DFT results

[r2SCAN] amorphous InGaZnO4 of low density (5.53 g/cm³), O atom (bonded to 1 In, 1 Ga and 2 Zn at 1.85 to 2.28 Å), defect-free, quenched sample 1 (remark: such values missed their lab check; a learned potential made the glass): ¹⁷O quadrupolar coupling constant C_Q = 2.95 MHz, quadrupolar asymmetry parameter η_Q = 0.81